Calculated properties

[MACE-MPA-0 (machine-learned potential)] MgCd₂ZnTe₄(010) slab (space group Cm), 9.2-Å-thick slab: surface energy = 0.19 J/m^2
[PBE] ordered SnS₁.₅Se₀.₅ (space group P1), aluminum at the tin position (site 3 of 4), 1-in-8 replacement: calculated widest DOS gap near the Fermi level E_F = 0.412 eV, calculated energy gap between occupied and unoccupied states = 0.000 eV
[PBE] ScNiSi(010) slab (space group Pnma), 6.0-Å-thick slab: surface energy = 1.87 J/m^2
[PBEsol] WSiC₂ (space group P3m1): cell parameter a = 3.080 Å, lattice parameter c = 11.09 Å, ρ = 8.597 g cm⁻³, nearest-neighbor distance averaged over all atoms = 1.921 Å, smallest interatomic separation = 1.877 Å
[PBEsol] ordered Cs₀.₅Li₁.₅S (space group P-3m1): calculated widest DOS gap near the Fermi level E_F = 2.573 eV, calculated energy gap between occupied and unoccupied states = 2.573 eV
[WC] rocksalt germanium carbide(001) slab, 10.8-Å-thick slab: calculated electronic band gap = 0.00 eV
[LDA] BeGeP2 (space group I-42d), Al substituting for Be, 1 in 8 (remark: doubtful: it includes the strain energy of another functional's geometry): energy of substitution = 0.54 eV
[r2SCAN] Ag2As2S3Se3 (space group Cm): DOS near E_F (about ±0.4 eV) = 0.263 states/eV per atom
[r2SCAN] Ga2Al2SbPAs2 (space group Fmm2), neutral P vacancy, 32-atom cell: total spin magnetic moment of the cell = 0.926 μ_B, highest spin moment of any atom = 0.054 μ_B
[MACE-MPA-0+D3(BJ) (machine-learned potential)] 3R-zinc indium sulfide, two-dimensional crystal, layer number N = 1: cleavage energy = 0.48 J/m^2
[PBE] calcite-type ScBO3 (space group R-3c): polycrystalline shear modulus in the Voigt-Reuss-Hill approximation = 78.68 GPa, aggregate Young's modulus Y (VRH) = 202.7 GPa, elastic constant C11 = 320.8 GPa, elastic constant C12 = 122.7 GPa, elastic constant C13 = 100.8 GPa, elastic constant C33 = 196.2 GPa
[LDA] nickel monosilicide(110) slab (space group Pmmn), 11.0-Å-thick slab: surface energy = 1.24 J/m^2